DFT results

Calculations on an O atom (neighbours Zn at 1.89 Å (which has 4 O), Zn at 1.90 Å (4 O), In at 2.06 Å (5 O); 2.43 Å from the defect) at interstitial H (charge 0; as H on metal; nearest metals Zn at 1.8 Å, In at 2.1 Å, In at 2.7 Å, Ga at 3.2 Å and In at 3.5 Å) in a-InGaZnO4 cooled at a rate of 270 × 10¹² K/s with HSE06 on r2SCAN geometries (remark: a learned potential made the glass; the structure isn't a minimum in HSE06; this form is never the stable one in HSE06) yield a spin-up minus spin-down s-electron count in the atomic PAW sphere of 0.004 electrons and a spin-up minus spin-down p occupancy of the atom's PAW sphere of 0.124 electrons.